Calculated properties

crystal; case; functional; remark; result
gas-phase reaction SnMe3(OiPr) → SnMe3(OH) + propene; -; CCSD(T)//PBE0-D3(BJ); not checked against measurements; activation enthalpy at 298 K (one step) 257.4 kJ/mol
gas-phase silylation Co(acac)2 + SiH4 → Co(SiH3)(acac) + Hacac; Hacac: acetylacetone (enol), acac: acetylacetonate; PW6B95-D3(BJ)//ωB97X-D3(BJ); "not checked against measurements; the saddle lies below the separated products"; activation enthalpy at 298 K (from separated reactants, quartet path) 157.0 kJ/mol
gas-phase reaction SnMe3(OMe) → SnHMe3 + HCHO; -; ωB97M(2)//PBE0-D3(BJ); not checked against measurements; activation enthalpy at 298 K (one step) 219.5 kJ/mol
gas-phase reaction TeHPh → Te + C6H6; -; ωB97M(2)//PBE0-D3(BJ); "not checked against measurements; the products need a change of spin"; activation enthalpy at 298 K (one step) 134.1 kJ/mol
gas-phase reaction Se(NiPr2)2 → Se(NHiPr)(NiPr2) + propene; -; r2SCAN-D4//PBE0-D3(BJ); not checked against measurements; activation enthalpy at 298 K (one step) 245.1 kJ/mol
gas-phase reaction V(NEt2)4 → VH(NEt2)3 + EtN=CHMe; -; r2SCAN-D4//PBE0-D3(BJ); not checked against measurements; activation enthalpy at 298 K (one step) 194.3 kJ/mol
gas-phase reaction CF2CCHC(CF2)OH → CF2CCCCF2 + H2O; -; optB88-vdW//PBE0-D3(BJ); the same calculation in ωB97M-V missed its lab check on main-group barriers; activation enthalpy at 298 K (one step) 309.5 kJ/mol
gas-phase reaction Zr(nBu)(NMe2)3 → ZrH(NMe2)3 + C4H8; C4H8: 1-butene; CCSD(T)//PBE0-D3(BJ); not checked against measurements; activation enthalpy at 298 K (one step) 126.4 kJ/mol
gas-phase reaction SiH3N(C(CH3)(NCH(CH3)2))(CH(CH3)2) → SiHN(C(CH3)(NCH(CH3)2))(CH(CH3)2) + H2; -; ωB97M-V//PBE0-D3(BJ); this method missed its lab check on main-group barriers; activation enthalpy at 298 K (one step) 232.5 kJ/mol
the gas-phase reaction Mo(CH2CHCH2)4 → Mo(CH2CHCH2)2 + CH2CHCH2CH2CHCH2; -; r2SCAN+rVV10//PBE0-D3(BJ); "the same calculation in ωB97M-V missed its lab check on main-group barriers; the saddle lies below the separated products; the products need a change of spin"; activation enthalpy at 298 K (one step) 127.6 kJ/mol
the gas-phase reaction W(NEt2)6 → WH(NEt2)5 + EtN=CHMe; -; PBE0-D3(BJ); not checked against measurements; "activation enthalpy at 298 K (one step) 225.9 kJ/mol; activation entropy at 298 K and 1 bar (one step) -4 J/(mol K)"
vapor-phase conversion of WOCl4 and SiH2Cl2 into WH(O)Cl3 and SiHCl3 by exchange of ligands; -; ωB97M-V//ωB97X-D3(BJ); not checked against measurements; activation enthalpy at 298 K (from separated reactants, singlet path) 71.8 kJ/mol
the gas-phase silylation CuI + Si2H6 → Cu(SiH3) + SiH3I; -; PBE0-D3(BJ)//ωB97X-D3(BJ); "not checked against measurements; the saddle lies below the separated products"; activation enthalpy at 298 K (from separated reactants, singlet path) -12.7 kJ/mol
gas-phase reaction BMe2(NEtMe) → BHMe2 + MeN=CHMe; -; ωB97M-V//PBE0-D3(BJ) in PySCF; not checked against measurements; activation enthalpy at 298 K (one step) 228.7 kJ/mol
the gas-phase reaction TiCp2Cl2 + HF → TiCp2FCl + HCl; -; ωB97M(2)//PBE0-D3(BJ); "not checked against measurements; the barrier from the reactants' complex may be much higher"; activation enthalpy at 298 K (one step, from separated reactants) 43.6 kJ/mol
gas-phase oxygen atom transfer reaction MoO2Cl2 + CO → MoOCl2 + CO2; -; PBE0-D3(BJ)//ωB97X-D3(BJ); the same calculation in ωB97M-V missed its lab check on activation energies; activation enthalpy at 298 K (from separated reactants, triplet path) 236.0 kJ/mol
gas-phase reaction V(NEt2)4 + NH3 → V(NH2)(NEt2)3 + HNEt2; -; ωB97M-V//PBE0-D3(BJ); "not checked against measurements; the barrier from the reactants' complex may be much higher"; "activation enthalpy at 298 K (one step, from separated reactants) 75.9 kJ/mol; Gibbs energy of activation at 298 K and 1 bar (one step, from separated reactants) 130 kJ/mol; Gibbs energy of activation at 500 K and 1 bar (one step, from separated reactants) 165 kJ/mol; Gibbs energy of activation at 700 K and 1 bar (one step, from separated reactants) 198 kJ/mol"
gas-phase reaction In(tBu)3 → InH(tBu)2 + Me2C=CH2; -; PBE0-D3(BJ); not checked against measurements; "activation enthalpy at 298 K (one step) 144.3 kJ/mol; activation entropy at 298 K and 1 bar (one step) -11 J/(mol K)"
gas-phase reaction CH3CH2SH + cyclo[NHSiH2NHSiH2] → CH3CH2SSiH2NHSiH2NH2; "second reactant: a molecular model of a silazane ring of two Si; surface modeled: silicon nitride"; r2SCAN-D4//ωB97X-D3(BJ); "not checked against measurements; a structure keeps a stray imaginary mode"; activation enthalpy at 298 K (from separated reactants, singlet path) 67.0 kJ/mol
the gas-phase reaction BH2(nPr) → BH + C3H8; -; ωB97M(2)//PBE0-D3(BJ); not checked against measurements; activation enthalpy at 298 K (one step) 396.3 kJ/mol
gas-phase protolysis Cu(acac)2 + HCl → Cu(acac)Cl + Hacac; Hacac: acetylacetone (enol), acac: acetylacetonate; PW6B95-D3(BJ)//ωB97X-D3(BJ); the same calculation in ωB97M-V missed its lab check on activation energies; activation enthalpy at 298 K (from separated reactants, doublet path) 27.1 kJ/mol
vapor-phase conversion of SiCl4 and SiH(CH3)3 into SiHCl3 and SiCl(CH3)3 by exchange of ligands; -; r2SCAN-D4//ωB97X-D3(BJ); not checked against measurements; activation enthalpy at 298 K (from separated reactants, singlet path) 158.1 kJ/mol
the gas-phase reaction Ga(OtBu) → Ga(OH) + Me2C=CH2; -; PBE0-D3(BJ); not checked against measurements; "activation enthalpy at 298 K (one step) 248.0 kJ/mol; activation entropy at 298 K and 1 bar (one step) 2 J/(mol K)"
gas-phase reaction Si(OMe)3(O2CH) → SiH(OMe)3 + CO2; -; PBE0-D3(BJ); not checked against measurements; "activation enthalpy at 298 K (one step) 215.2 kJ/mol; activation entropy at 298 K and 1 bar (one step) -17 J/(mol K)"
vapor-phase conversion of In(CH3)3 and SiH2Cl2 into In(CH3)2Cl and SiH2ClCH3 by exchange of ligands; -; PBE0-D3(BJ)//ωB97X-D3(BJ); not checked against measurements; activation enthalpy at 298 K (from separated reactants, singlet path) 62.0 kJ/mol
the gas-phase reaction SiH3(NHMe) → SiH2 + MeNH2; -; ωB97M(2)//PBE0-D3(BJ); not checked against measurements; activation enthalpy at 298 K (one step) 292.8 kJ/mol
the gas-phase reaction CrO2(OiPr)2 → CrO2(OH)(OiPr) + propene; -; ωB97M-V//PBE0-D3(BJ); not checked against measurements; "activation enthalpy at 298 K (one step) 216.5 kJ/mol; Gibbs energy of activation at 298 K and 1 bar (one step) 213 kJ/mol; Gibbs energy of activation at 500 K and 1 bar (one step) 211 kJ/mol; Gibbs energy of activation at 700 K and 1 bar (one step) 209 kJ/mol"
homogeneous gas reaction SiH2Cl2 + NH2 → SiHCl2 + NH3 (abstraction route); -; CCSD(T)//ωB97X-D3(BJ); the same calculation in ωB97M-V missed its lab check on activation energies; activation enthalpy at 298 K (from separated reactants, doublet path) 20.2 kJ/mol
gas-phase reaction SiCl3(CH2CH2CH3) + Si(OH)(OSiH3)3 → Si(OSiH3)3(OSiCl2(CH2CH2CH3)) + HCl; "second reactant: a molecular model of a lone silanol; surface modeled: silica"; PBE0-D3(BJ)//ωB97X-D3(BJ); "not checked against measurements; part of the path wasn't followed, so the barrier may be higher"; activation enthalpy at 298 K (from separated reactants, singlet path) 44.1 kJ/mol
the gas-phase reaction SiH(NMe2)3 + H2O → Si(NMe2)3(OH) + H2; -; r2SCAN-D4//PBE0-D3(BJ); "not checked against measurements; the barrier from the reactants' complex may be much higher"; activation enthalpy at 298 K (one step, from separated reactants) 127.7 kJ/mol
the gas-phase reaction SiMe3(NHSiMe3) + HF → SiMe3F + SiMe3(NH2); -; ωB97M(2)//PBE0-D3(BJ); "not checked against measurements; the barrier from the reactants' complex may be much higher"; activation enthalpy at 298 K (one step, from separated reactants) 46.4 kJ/mol
gas-phase reaction Hf(CH3O)3Cp + B(OH)(OSiH3)2 → Hf(OB(OSiH3)2)(CH3O)2Cp + CH3OH; "second reactant: a molecular model of boron's hydroxyl; surface modeled: silica"; r2SCAN-D4//ωB97X-D3(BJ); "not checked against measurements; the saddle lies below the separated products"; activation enthalpy at 298 K (from separated reactants, singlet path) -26.9 kJ/mol